Relaxed structures from a DFT study of these cases:
- a 2-atom Ta cluster on bare RuAl(110)
- a single Ta adatom on bare RuAl(110)
- a 3-atom Ta cluster on bare RuAl(110)
- a 4-atom Ta cluster on bare RuAl(110)
- a 5-atom Ta cluster on bare RuAl(110)
- a 6-atom Ta cluster on bare RuAl(110)

They can include metastable forms and reference structures, such as a clean host or a free molecule. Learned potentials proposed many of the starting structures, and made any amorphous part.

A slab (Al32Ru32Ta), relaxed in PBEsol with the first 32 atoms held:
65
Lattice="11.9071 0 0 -5.9535 8.4196 0 0 0 24.8" pbc="T T F"
Al 1.488 0 2
Al 4.465 0 2
Al 7.442 0 2
Al 10.419 0 2
Ru 0 2.105 2
Ru 2.977 2.105 2
Ru 5.954 2.105 2
Ru 8.93 2.105 2
Al -1.488 4.21 2
Al 1.488 4.21 2
Al 4.465 4.21 2
Al 7.442 4.21 2
Ru -2.977 6.315 2
Ru 0 6.315 2
Ru 2.977 6.315 2
Ru 5.954 6.315 2
Ru 0 0 4.105
Ru 2.977 0 4.105
Ru 5.954 0 4.105
Ru 8.93 0 4.105
Al -1.488 2.105 4.105
Al 1.488 2.105 4.105
Al 4.465 2.105 4.105
Al 7.442 2.105 4.105
Ru -2.977 4.21 4.105
Ru 0 4.21 4.105
Ru 2.977 4.21 4.105
Ru 5.954 4.21 4.105
Al -4.465 6.315 4.105
Al -1.488 6.315 4.105
Al 1.488 6.315 4.105
Al 4.465 6.315 4.105
Al 1.529 0 6.142
Al 7.402 0 6.142
Al 4.465 0 6.211
Al 10.419 0 6.159
Ru -0.005 2.102 6.226
Ru 2.979 2.109 6.181
Ru 5.952 2.109 6.181
Ru 8.935 2.102 6.226
Al -1.488 4.22 6.18
Al 1.488 4.21 6.185
Al 4.466 4.199 6.18
Al 7.442 4.21 6.185
Ru -2.975 6.311 6.181
Ru -0.002 6.311 6.181
Ru 2.981 6.318 6.226
Ru 5.949 6.318 6.226
Ru 0.011 0 8.291
Ru 2.937 0 8.276
Ru 5.994 0 8.276
Ru 8.919 0 8.292
Al 1.492 2.126 8.321
Al 4.465 2.063 8.304
Al 7.439 2.127 8.321
Al -1.488 2.205 8.316
Ru 2.977 4.166 8.262
Ru 5.953 4.166 8.262
Ru -2.976 4.254 8.262
Ru 0 4.254 8.262
Al 4.465 6.215 8.316
Al 1.485 6.293 8.321
Al 7.445 6.293 8.321
Al -1.488 6.357 8.305
Ta 10.419 0 10.026

A slab (Al32Ru32Ta, net moment 2 μB), relaxed in r2SCAN+rVV10 with the first 32 atoms held:
65
Lattice="11.9071 0 0 -5.9535 8.4196 0 0 0 24.8" pbc="T T F"
Al 1.488 0 2
Al 4.465 0 2
Al 7.442 0 2
Al 10.419 0 2
Ru 0 2.105 2
Ru 2.977 2.105 2
Ru 5.954 2.105 2
Ru 8.93 2.105 2
Al -1.488 4.21 2
Al 1.488 4.21 2
Al 4.465 4.21 2
Al 7.442 4.21 2
Ru -2.977 6.315 2
Ru 0 6.315 2
Ru 2.977 6.315 2
Ru 5.954 6.315 2
Ru 0 0 4.105
Ru 2.977 0 4.105
Ru 5.954 0 4.105
Ru 8.93 0 4.105
Al -1.488 2.105 4.105
Al 1.488 2.105 4.105
Al 4.465 2.105 4.105
Al 7.442 2.105 4.105
Ru -2.977 4.21 4.105
Ru 0 4.21 4.105
Ru 2.977 4.21 4.105
Ru 5.954 4.21 4.105
Al -4.465 6.315 4.105
Al -1.488 6.315 4.105
Al 1.488 6.315 4.105
Al 4.465 6.315 4.105
Al 1.534 0 6.144
Al 7.397 0 6.144
Al 4.465 0 6.218
Al 10.419 0 6.158
Ru -0.005 2.102 6.229
Ru 2.978 2.11 6.184
Ru 5.953 2.11 6.184
Ru 8.936 2.102 6.229
Al -1.488 4.223 6.187
Al 1.488 4.21 6.193
Al 4.465 4.197 6.187
Al 7.442 4.21 6.193
Ru -2.976 6.31 6.184
Ru -0.001 6.31 6.184
Ru 2.982 6.317 6.229
Ru 5.948 6.317 6.229
Ru 0.007 0 8.31
Ru 2.935 0 8.303
Ru 5.995 0 8.304
Ru 8.924 0 8.31
Al 1.493 2.126 8.3
Al 4.465 2.059 8.283
Al 7.438 2.126 8.3
Al -1.488 2.202 8.302
Ru 2.978 4.164 8.293
Ru 5.952 4.164 8.293
Ru -2.975 4.256 8.293
Ru -0.001 4.256 8.293
Al 4.465 6.218 8.302
Al 1.484 6.294 8.3
Al 7.446 6.294 8.3
Al -1.488 6.36 8.284
Ta 10.419 0 10.04

A slab (Al32Ru32Ta), relaxed in RPBE with the first 32 atoms held:
65
Lattice="11.9071 0 0 -5.9535 8.4196 0 0 0 24.8" pbc="T T F"
Al 1.488 0 2
Al 4.465 0 2
Al 7.442 0 2
Al 10.419 0 2
Ru 0 2.105 2
Ru 2.977 2.105 2
Ru 5.954 2.105 2
Ru 8.93 2.105 2
Al -1.488 4.21 2
Al 1.488 4.21 2
Al 4.465 4.21 2
Al 7.442 4.21 2
Ru -2.977 6.315 2
Ru 0 6.315 2
Ru 2.977 6.315 2
Ru 5.954 6.315 2
Ru 0 0 4.105
Ru 2.977 0 4.105
Ru 5.954 0 4.105
Ru 8.93 0 4.105
Al -1.488 2.105 4.105
Al 1.488 2.105 4.105
Al 4.465 2.105 4.105
Al 7.442 2.105 4.105
Ru -2.977 4.21 4.105
Ru 0 4.21 4.105
Ru 2.977 4.21 4.105
Ru 5.954 4.21 4.105
Al -4.465 6.315 4.105
Al -1.488 6.315 4.105
Al 1.488 6.315 4.105
Al 4.465 6.315 4.105
Al 1.527 0 6.197
Al 7.403 0 6.197
Al 10.419 0 6.223
Ru 2.978 2.11 6.233
Ru 5.952 2.11 6.233
Al -1.488 4.218 6.238
Al 1.489 4.21 6.243
Al 4.465 4.202 6.238
Al 7.442 4.21 6.244
Ru -2.975 6.31 6.233
Ru -0.001 6.31 6.233
Al 4.465 0 6.267
Ru -0.004 2.099 6.279
Ru 8.934 2.099 6.279
Ru 2.981 6.321 6.279
Ru 5.949 6.321 6.279
Ru 0.014 0 8.43
Ru 2.94 0 8.393
Ru 5.99 0 8.393
Ru 8.916 0 8.43
Al 1.493 2.126 8.423
Al 4.465 2.066 8.402
Al 7.438 2.126 8.423
Al -1.488 2.191 8.415
Ru -2.975 4.25 8.383
Ru -0.002 4.25 8.382
Ru 2.979 4.17 8.382
Ru 5.952 4.17 8.382
Al 4.465 6.229 8.415
Al 1.484 6.294 8.423
Al 7.446 6.294 8.423
Al -1.488 6.354 8.402
Ta 10.419 0 10.2

A slab (Al32Ru32Ta2), relaxed in PBEsol with the first 32 atoms held:
66
Lattice="11.9071 0 0 -5.9535 8.4196 0 0 0 24.8" pbc="T T F"
Al 1.488 0 2
Al 4.465 0 2
Al 7.442 0 2
Al 10.419 0 2
Ru 0 2.105 2
Ru 2.977 2.105 2
Ru 5.954 2.105 2
Ru 8.93 2.105 2
Al -1.488 4.21 2
Al 1.488 4.21 2
Al 4.465 4.21 2
Al 7.442 4.21 2
Ru -2.977 6.315 2
Ru 0 6.315 2
Ru 2.977 6.315 2
Ru 5.954 6.315 2
Ru 0 0 4.105
Ru 2.977 0 4.105
Ru 5.954 0 4.105
Ru 8.93 0 4.105
Al -1.488 2.105 4.105
Al 1.488 2.105 4.105
Al 4.465 2.105 4.105
Al 7.442 2.105 4.105
Ru -2.977 4.21 4.105
Ru 0 4.21 4.105
Ru 2.977 4.21 4.105
Ru 5.954 4.21 4.105
Al -4.465 6.315 4.105
Al -1.488 6.315 4.105
Al 1.488 6.315 4.105
Al 4.465 6.315 4.105
Al -1.545 4.21 6.143
Al 1.466 4.21 6.103
Al 4.488 4.21 6.103
Al 7.499 4.21 6.143
Al 7.444 0.003 6.181
Al 10.417 0.003 6.18
Ru -0.003 2.113 6.238
Ru 5.957 2.113 6.237
Ru 8.93 2.094 6.176
Ru -2.977 6.326 6.176
Ru -0.003 6.307 6.238
Ru 5.956 6.307 6.238
Al -4.463 8.417 6.18
Al -1.49 8.417 6.18
Ru 2.977 2.129 6.267
Ru 2.977 6.291 6.267
Ru 0 0 8.262
Ru 5.953 0 8.263
Ru 8.93 0.06 8.269
Al 1.484 1.988 8.344
Al 4.47 1.988 8.343
Al 7.462 2.108 8.334
Al 10.398 2.108 8.334
Ru -2.977 4.21 8.288
Ru -0.01 4.209 8.253
Ru 2.977 4.21 8.299
Ru 5.965 4.211 8.253
Al -4.444 6.312 8.335
Al -1.508 6.311 8.334
Al 1.484 6.432 8.343
Al 4.47 6.432 8.344
Ru -2.976 8.36 8.269
Ta 1.371 4.211 10.052
Ta 4.583 4.209 10.052

A slab (Al32Ru32Ta2, net moment 2.3 μB), relaxed in r2SCAN+rVV10 with the first 32 atoms held:
66
Lattice="11.9071 0 0 -5.9535 8.4196 0 0 0 24.8" pbc="T T F"
Al 1.488 0 2
Al 4.465 0 2
Al 7.442 0 2
Al 10.419 0 2
Ru 0 2.105 2
Ru 2.977 2.105 2
Ru 5.954 2.105 2
Ru 8.93 2.105 2
Al -1.488 4.21 2
Al 1.488 4.21 2
Al 4.465 4.21 2
Al 7.442 4.21 2
Ru -2.977 6.315 2
Ru 0 6.315 2
Ru 2.977 6.315 2
Ru 5.954 6.315 2
Ru 0 0 4.105
Ru 2.977 0 4.105
Ru 5.954 0 4.105
Ru 8.93 0 4.105
Al -1.488 2.105 4.105
Al 1.488 2.105 4.105
Al 4.465 2.105 4.105
Al 7.442 2.105 4.105
Ru -2.977 4.21 4.105
Ru 0 4.21 4.105
Ru 2.977 4.21 4.105
Ru 5.954 4.21 4.105
Al -4.465 6.315 4.105
Al -1.488 6.315 4.105
Al 1.488 6.315 4.105
Al 4.465 6.315 4.105
Al -1.552 4.21 6.142
Al 1.47 4.21 6.099
Al 4.483 4.21 6.099
Al 7.505 4.21 6.142
Al 7.443 0.006 6.191
Al 10.418 0.006 6.19
Ru 0 2.113 6.241
Ru 5.954 2.113 6.241
Ru 8.93 2.092 6.178
Ru -2.977 6.328 6.178
Ru 0 6.307 6.241
Ru 5.954 6.307 6.241
Al -4.464 8.414 6.191
Al -1.489 8.414 6.19
Ru 2.977 2.126 6.269
Ru 2.977 6.294 6.269
Ru 0 0 8.297
Ru 5.953 0 8.297
Ru 8.931 0.059 8.296
Al 1.483 1.99 8.332
Al 4.471 1.99 8.331
Al 7.465 2.107 8.314
Al 10.396 2.108 8.314
Ru -2.977 4.21 8.311
Ru -0.007 4.21 8.258
Ru 2.977 4.21 8.334
Ru 5.96 4.21 8.258
Al -4.442 6.312 8.314
Al -1.511 6.312 8.314
Al 1.483 6.43 8.331
Al 4.47 6.43 8.332
Ru -2.976 8.361 8.296
Ta 1.345 4.211 10.064
Ta 4.608 4.209 10.064

A slab (Al32Ru32Ta2), relaxed in RPBE with the first 32 atoms held:
66
Lattice="11.9071 0 0 -5.9535 8.4196 0 0 0 24.8" pbc="T T F"
Al 1.488 0 2
Al 4.465 0 2
Al 7.442 0 2
Al 10.419 0 2
Ru 0 2.105 2
Ru 2.977 2.105 2
Ru 5.954 2.105 2
Ru 8.93 2.105 2
Al -1.488 4.21 2
Al 1.488 4.21 2
Al 4.465 4.21 2
Al 7.442 4.21 2
Ru -2.977 6.315 2
Ru 0 6.315 2
Ru 2.977 6.315 2
Ru 5.954 6.315 2
Ru 0 0 4.105
Ru 2.977 0 4.105
Ru 5.954 0 4.105
Ru 8.93 0 4.105
Al -1.488 2.105 4.105
Al 1.488 2.105 4.105
Al 4.465 2.105 4.105
Al 7.442 2.105 4.105
Ru -2.977 4.21 4.105
Ru 0 4.21 4.105
Ru 2.977 4.21 4.105
Ru 5.954 4.21 4.105
Al -4.465 6.315 4.105
Al -1.488 6.315 4.105
Al 1.488 6.315 4.105
Al 4.465 6.315 4.105
Al 7.443 0.002 6.239
Al 10.417 0.002 6.239
Ru 8.93 2.092 6.229
Al -1.542 4.21 6.194
Al 1.47 4.21 6.161
Al 4.484 4.21 6.161
Al 7.495 4.21 6.194
Ru -2.977 6.328 6.229
Al -4.464 8.418 6.239
Al -1.49 8.418 6.239
Ru -0.002 2.114 6.29
Ru 2.977 2.129 6.319
Ru 5.956 2.114 6.29
Ru -0.002 6.306 6.29
Ru 2.977 6.291 6.319
Ru 5.956 6.306 6.29
Ru 0 0 8.383
Ru 5.953 0 8.383
Ru 8.93 0.053 8.387
Al 1.483 2 8.445
Al 4.471 2.001 8.445
Al 7.462 2.105 8.437
Al 10.398 2.105 8.437
Ru -2.977 4.21 8.396
Ru -0.015 4.21 8.38
Ru 5.969 4.21 8.38
Al -4.445 6.315 8.437
Al -1.508 6.314 8.437
Al 1.483 6.42 8.445
Al 4.471 6.419 8.445
Ru -2.977 8.367 8.387
Ru 2.977 4.21 8.455
Ta 1.342 4.211 10.227
Ta 4.612 4.209 10.227

A slab (Al32Ru32Ta3, net moment 0.3 μB), relaxed in PBEsol with the first 32 atoms held:
67
Lattice="11.9071 0 0 -5.9535 8.4196 0 0 0 24.8" pbc="T T F"
Al 1.488 0 2
Al 4.465 0 2
Al 7.442 0 2
Al 10.419 0 2
Ru 0 2.105 2
Ru 2.977 2.105 2
Ru 5.954 2.105 2
Ru 8.93 2.105 2
Al -1.488 4.21 2
Al 1.488 4.21 2
Al 4.465 4.21 2
Al 7.442 4.21 2
Ru -2.977 6.315 2
Ru 0 6.315 2
Ru 2.977 6.315 2
Ru 5.954 6.315 2
Ru 0 0 4.105
Ru 2.977 0 4.105
Ru 5.954 0 4.105
Ru 8.93 0 4.105
Al -1.488 2.105 4.105
Al 1.488 2.105 4.105
Al 4.465 2.105 4.105
Al 7.442 2.105 4.105
Ru -2.977 4.21 4.105
Ru 0 4.21 4.105
Ru 2.977 4.21 4.105
Ru 5.954 4.21 4.105
Al -4.465 6.315 4.105
Al -1.488 6.315 4.105
Al 1.488 6.315 4.105
Al 4.465 6.315 4.105
Al 4.499 4.226 6.149
Al -4.497 8.419 6.12
Al -1.462 8.401 6.13
Al 7.486 0.008 6.153
Ru -0.041 2.1 6.191
Ru 3.026 2.089 6.227
Ru 5.952 2.097 6.234
Ru 8.93 2.108 6.181
Al -1.522 4.218 6.153
Al 1.482 4.205 6.17
Al 7.448 4.2 6.207
Ru 2.963 6.303 6.223
Ru 5.96 6.318 6.228
Al 4.423 8.406 6.178
Ru -2.984 6.335 6.255
Ru 0.011 6.318 6.267
Al 1.475 2.137 8.064
Ru 5.953 0.047 8.304
Ru 8.901 0.021 8.294
Al 7.461 2.147 8.33
Ru -2.934 4.15 8.28
Ru -0.023 4.179 8.349
Ru 5.928 4.237 8.274
Ru 2.991 4.253 8.325
Ru -5.926 8.39 8.331
Ru -2.986 8.415 8.329
Al 10.422 2.049 8.351
Al 4.468 2.204 8.369
Al -1.487 6.221 8.354
Al 7.452 6.218 8.355
Al 1.475 6.357 8.373
Al 4.447 6.356 8.371
Ta 1.41 0.546 10.115
Ta 1.523 3.797 10.085
Ta -1.419 8.366 10.101

A slab (Al32Ru32Ta3), relaxed in PBEsol with the first 32 atoms held:
67
Lattice="11.9071 0 0 -5.9535 8.4196 0 0 0 24.8" pbc="T T F"
Al 1.488 0 2
Al 4.465 0 2
Al 7.442 0 2
Al 10.419 0 2
Ru 0 2.105 2
Ru 2.977 2.105 2
Ru 5.954 2.105 2
Ru 8.93 2.105 2
Al -1.488 4.21 2
Al 1.488 4.21 2
Al 4.465 4.21 2
Al 7.442 4.21 2
Ru -2.977 6.315 2
Ru 0 6.315 2
Ru 2.977 6.315 2
Ru 5.954 6.315 2
Ru 0 0 4.105
Ru 2.977 0 4.105
Ru 5.954 0 4.105
Ru 8.93 0 4.105
Al -1.488 2.105 4.105
Al 1.488 2.105 4.105
Al 4.465 2.105 4.105
Al 7.442 2.105 4.105
Ru -2.977 4.21 4.105
Ru 0 4.21 4.105
Ru 2.977 4.21 4.105
Ru 5.954 4.21 4.105
Al -4.465 6.315 4.105
Al -1.488 6.315 4.105
Al 1.488 6.315 4.105
Al 4.465 6.315 4.105
Al -1.461 4.228 6.126
Al 7.41 4.21 6.116
Al 4.5 8.405 6.148
Al 1.495 0.01 6.207
Al 7.436 0.006 6.169
Ru 0 2.115 6.234
Ru 2.977 2.102 6.178
Ru 5.915 2.111 6.195
Ru 8.977 2.123 6.232
Al 1.534 4.203 6.153
Al 4.421 4.223 6.175
Ru 2.963 6.327 6.223
Ru 5.96 6.312 6.23
Al -1.523 8.412 6.152
Ru -2.985 6.293 6.258
Ru 0.012 6.312 6.268
Al 7.427 2.074 8.077
Ru 5.93 0.029 8.345
Ru 3.02 0.059 8.282
Al 1.51 2.062 8.328
Al 4.465 2.159 8.346
Ru 0.001 4.164 8.301
Ru 2.95 4.187 8.295
Ru 5.979 4.242 8.325
Ru 8.923 4.214 8.323
Ru 2.989 8.378 8.325
Ru 5.928 8.393 8.276
Al 10.425 2.005 8.368
Al 1.478 6.268 8.372
Al 4.446 6.275 8.369
Al -4.455 6.415 8.359
Al -1.487 6.409 8.354
Ta 7.47 0.382 10.083
Ta 7.364 3.704 10.109
Ta -1.415 4.265 10.097

A slab (Al32Ru32Ta3, net moment 3.9 μB), relaxed in r2SCAN+rVV10 with the first 32 atoms held:
67
Lattice="11.9071 0 0 -5.9535 8.4196 0 0 0 24.8" pbc="T T F"
Al 1.488 0 2
Al 4.465 0 2
Al 7.442 0 2
Al 10.419 0 2
Ru 0 2.105 2
Ru 2.977 2.105 2
Ru 5.954 2.105 2
Ru 8.93 2.105 2
Al -1.488 4.21 2
Al 1.488 4.21 2
Al 4.465 4.21 2
Al 7.442 4.21 2
Ru -2.977 6.315 2
Ru 0 6.315 2
Ru 2.977 6.315 2
Ru 5.954 6.315 2
Ru 0 0 4.105
Ru 2.977 0 4.105
Ru 5.954 0 4.105
Ru 8.93 0 4.105
Al -1.488 2.105 4.105
Al 1.488 2.105 4.105
Al 4.465 2.105 4.105
Al 7.442 2.105 4.105
Ru -2.977 4.21 4.105
Ru 0 4.21 4.105
Ru 2.977 4.21 4.105
Ru 5.954 4.21 4.105
Al -4.465 6.315 4.105
Al -1.488 6.315 4.105
Al 1.488 6.315 4.105
Al 4.465 6.315 4.105
Al 1.458 -0.001 6.122
Al -1.465 8.4 6.131
Al 7.49 0.009 6.154
Ru -0.037 2.099 6.193
Ru 3.025 2.09 6.227
Ru 5.95 2.099 6.237
Ru 8.931 2.108 6.184
Al -1.526 4.215 6.156
Al 1.483 4.205 6.176
Al 4.501 4.231 6.158
Al 7.447 4.199 6.218
Ru 2.96 6.304 6.225
Ru 5.963 6.318 6.232
Al 4.419 8.407 6.182
Ru -2.985 6.332 6.256
Ru 0.011 6.317 6.268
Al 1.48 2.137 8.055
Ru 5.955 0.047 8.315
Ru 8.895 0.017 8.316
Al 10.42 2.04 8.332
Al 7.462 2.151 8.311
Ru -2.932 4.151 8.305
Ru 2.985 4.247 8.35
Ru 5.926 4.242 8.306
Al -1.484 6.226 8.341
Al 7.454 6.225 8.346
Al 4.468 2.203 8.355
Ru -0.033 4.173 8.361
Al 1.469 6.339 8.373
Al 4.44 6.354 8.353
Ru -5.923 8.389 8.35
Ru -2.984 8.414 8.355
Ta 1.392 0.606 10.14
Ta 1.49 3.745 10.109
Ta -1.403 8.356 10.111

A slab (Al32Ru32Ta3, net moment 0.9 μB), relaxed in RPBE with the first 32 atoms held:
67
Lattice="11.9071 0 0 -5.9535 8.4196 0 0 0 24.8" pbc="T T F"
Al 1.488 0 2
Al 4.465 0 2
Al 7.442 0 2
Al 10.419 0 2
Ru 0 2.105 2
Ru 2.977 2.105 2
Ru 5.954 2.105 2
Ru 8.93 2.105 2
Al -1.488 4.21 2
Al 1.488 4.21 2
Al 4.465 4.21 2
Al 7.442 4.21 2
Ru -2.977 6.315 2
Ru 0 6.315 2
Ru 2.977 6.315 2
Ru 5.954 6.315 2
Ru 0 0 4.105
Ru 2.977 0 4.105
Ru 5.954 0 4.105
Ru 8.93 0 4.105
Al -1.488 2.105 4.105
Al 1.488 2.105 4.105
Al 4.465 2.105 4.105
Al 7.442 2.105 4.105
Ru -2.977 4.21 4.105
Ru 0 4.21 4.105
Ru 2.977 4.21 4.105
Ru 5.954 4.21 4.105
Al -4.465 6.315 4.105
Al -1.488 6.315 4.105
Al 1.488 6.315 4.105
Al 4.465 6.315 4.105
Al 1.462 0.002 6.182
Al 7.481 0.006 6.207
Ru -0.038 2.101 6.243
Ru 8.93 2.108 6.234
Al -1.52 4.218 6.21
Al 1.483 4.204 6.235
Al 4.495 4.228 6.207
Al -1.465 8.401 6.196
Al 4.427 8.406 6.236
Ru 3.024 2.09 6.276
Ru 5.951 2.097 6.286
Al 7.446 4.202 6.263
Ru -2.984 6.335 6.3
Ru 0.011 6.316 6.317
Ru 2.963 6.302 6.273
Ru 5.961 6.321 6.276
Al 1.481 2.135 8.156
Ru 5.955 0.044 8.437
Ru 8.896 0.012 8.404
Al 7.458 2.146 8.431
Ru -2.938 4.155 8.392
Ru 5.93 4.24 8.391
Al -1.486 6.232 8.449
Al 10.417 2.046 8.459
Al 4.469 2.191 8.475
Ru -0.032 4.174 8.481
Ru 2.995 4.247 8.459
Al 7.452 6.235 8.452
Al 1.468 6.334 8.483
Al 4.447 6.353 8.474
Ru -5.928 8.393 8.467
Ru -2.985 8.41 8.48
Ta 1.39 0.623 10.301
Ta 1.51 3.736 10.263
Ta -1.406 8.349 10.28

A slab (Al32Ru32Ta4), relaxed in PBEsol with the first 32 atoms held:
68
Lattice="11.9071 0 0 -5.9535 8.4196 0 0 0 24.8" pbc="T T F"
Al 1.488 0 2
Al 4.465 0 2
Al 7.442 0 2
Al 10.419 0 2
Ru 0 2.105 2
Ru 2.977 2.105 2
Ru 5.954 2.105 2
Ru 8.93 2.105 2
Al -1.488 4.21 2
Al 1.488 4.21 2
Al 4.465 4.21 2
Al 7.442 4.21 2
Ru -2.977 6.315 2
Ru 0 6.315 2
Ru 2.977 6.315 2
Ru 5.954 6.315 2
Ru 0 0 4.105
Ru 2.977 0 4.105
Ru 5.954 0 4.105
Ru 8.93 0 4.105
Al -1.488 2.105 4.105
Al 1.488 2.105 4.105
Al 4.465 2.105 4.105
Al 7.442 2.105 4.105
Ru -2.977 4.21 4.105
Ru 0 4.21 4.105
Ru 2.977 4.21 4.105
Ru 5.954 4.21 4.105
Al -4.465 6.315 4.105
Al -1.488 6.315 4.105
Al 1.488 6.315 4.105
Al 4.465 6.315 4.105
Al 7.394 4.217 6.136
Al -1.443 8.419 6.149
Ru 0.02 2.094 6.207
Ru 2.997 2.104 6.18
Ru 5.957 2.103 6.18
Ru 8.902 2.103 6.206
Al -1.472 4.21 6.194
Al 1.496 4.221 6.19
Al 4.469 4.211 6.211
Ru -2.969 6.309 6.243
Ru -0.003 6.3 6.213
Ru 2.977 6.306 6.217
Ru 5.944 6.346 6.229
Al -4.449 8.412 6.16
Al 1.464 8.405 6.197
Al 4.441 8.413 6.152
Al 10.398 2.13 8.132
Al 1.596 2.137 8.204
Ru 5.909 0.017 8.29
Al 4.478 2.148 8.316
Ru 2.948 4.237 8.306
Ru 5.986 4.162 8.272
Ru 8.837 4.192 8.282
Al 4.477 6.238 8.32
Al 1.456 6.342 8.343
Al 7.42 6.275 8.293
Ru -2.911 8.416 8.294
Ru 11.889 0.004 8.4
Al 7.437 2.037 8.354
Al -1.483 6.303 8.352
Ru 3.004 8.396 8.351
Ru 0 4.21 8.456
Ta 1.596 0.02 10.168
Ta -1.774 3.851 10.18
Ta 10.281 0.517 10.283
Ta 0.214 2.318 10.47

A slab (Al32Ru32Ta4), relaxed in PBEsol with the first 32 atoms held:
68
Lattice="11.9071 0 0 -5.9535 8.4196 0 0 0 24.8" pbc="T T F"
Al 1.488 0 2
Al 4.465 0 2
Al 7.442 0 2
Al 10.419 0 2
Ru 0 2.105 2
Ru 2.977 2.105 2
Ru 5.954 2.105 2
Ru 8.93 2.105 2
Al -1.488 4.21 2
Al 1.488 4.21 2
Al 4.465 4.21 2
Al 7.442 4.21 2
Ru -2.977 6.315 2
Ru 0 6.315 2
Ru 2.977 6.315 2
Ru 5.954 6.315 2
Ru 0 0 4.105
Ru 2.977 0 4.105
Ru 5.954 0 4.105
Ru 8.93 0 4.105
Al -1.488 2.105 4.105
Al 1.488 2.105 4.105
Al 4.465 2.105 4.105
Al 7.442 2.105 4.105
Ru -2.977 4.21 4.105
Ru 0 4.21 4.105
Ru 2.977 4.21 4.105
Ru 5.954 4.21 4.105
Al -4.465 6.315 4.105
Al -1.488 6.315 4.105
Al 1.488 6.315 4.105
Al 4.465 6.315 4.105
Al 1.527 -0.001 6.154
Ru 0 2.084 6.221
Ru 3.006 2.115 6.174
Ru 5.954 2.112 6.183
Ru 8.901 2.114 6.175
Al -1.491 4.211 6.183
Al 1.492 4.212 6.183
Al 4.474 4.22 6.191
Al 7.432 4.22 6.19
Ru -2.971 6.307 6.216
Ru 0 6.319 6.208
Ru 2.971 6.308 6.215
Ru 5.954 6.339 6.239
Al -1.468 8.418 6.174
Al 1.468 8.418 6.175
Al 4.427 8.419 6.155
Al 1.6 2.157 8.189
Al 10.307 2.156 8.191
Ru 0.001 0.005 8.313
Ru 5.954 0.01 8.273
Al 4.473 2.1 8.316
Al 7.435 2.099 8.318
Ru -2.984 4.242 8.28
Ru 0 4.186 8.337
Ru 2.983 4.24 8.284
Ru 5.954 4.178 8.274
Al 4.46 6.285 8.32
Al 7.447 6.286 8.322
Ru -2.951 8.406 8.316
Ru 2.952 8.407 8.317
Al -1.463 6.318 8.355
Al 1.464 6.318 8.355
Ta 1.502 0.358 10.254
Ta 10.409 0.352 10.255
Ta -0.001 2.671 10.309
Ta -0.004 0.977 12.246

A slab (Al32Ru32Ta4, net moment 3.2 μB), relaxed in r2SCAN+rVV10 with the first 32 atoms held:
68
Lattice="11.9071 0 0 -5.9535 8.4196 0 0 0 24.8" pbc="T T F"
Al 1.488 0 2
Al 4.465 0 2
Al 7.442 0 2
Al 10.419 0 2
Ru 0 2.105 2
Ru 2.977 2.105 2
Ru 5.954 2.105 2
Ru 8.93 2.105 2
Al -1.488 4.21 2
Al 1.488 4.21 2
Al 4.465 4.21 2
Al 7.442 4.21 2
Ru -2.977 6.315 2
Ru 0 6.315 2
Ru 2.977 6.315 2
Ru 5.954 6.315 2
Ru 0 0 4.105
Ru 2.977 0 4.105
Ru 5.954 0 4.105
Ru 8.93 0 4.105
Al -1.488 2.105 4.105
Al 1.488 2.105 4.105
Al 4.465 2.105 4.105
Al 7.442 2.105 4.105
Ru -2.977 4.21 4.105
Ru 0 4.21 4.105
Ru 2.977 4.21 4.105
Ru 5.954 4.21 4.105
Al -4.465 6.315 4.105
Al -1.488 6.315 4.105
Al 1.488 6.315 4.105
Al 4.465 6.315 4.105
Al 7.391 4.213 6.141
Al 4.516 0.004 6.152
Ru 0.019 2.097 6.212
Ru 2.992 2.108 6.185
Ru 5.958 2.103 6.183
Ru 8.908 2.101 6.211
Al -1.473 4.21 6.194
Al 1.498 4.225 6.196
Al 4.471 4.209 6.22
Ru -2.97 6.312 6.244
Ru -0.007 6.301 6.215
Ru 2.978 6.304 6.218
Ru 5.946 6.342 6.23
Al -4.451 8.413 6.158
Al 1.46 8.405 6.199
Al 4.443 8.412 6.152
Al 10.4 2.129 8.135
Al 1.588 2.136 8.201
Ru 3.036 0.003 8.306
Ru 5.91 0.019 8.316
Al 7.438 2.037 8.334
Al 4.479 2.15 8.295
Ru 2.945 4.233 8.33
Ru 5.986 4.163 8.297
Ru 8.844 4.192 8.297
Al 4.477 6.234 8.301
Al -1.486 6.307 8.339
Al 1.454 6.342 8.325
Al 7.422 6.276 8.279
Ru 3.008 8.395 8.366
Ru 5.936 8.418 8.421
Ru -0.009 4.214 8.48
Ta 1.599 0.003 10.183
Ta -1.792 3.843 10.199
Ta 10.276 0.506 10.302
Ta 0.208 2.324 10.477
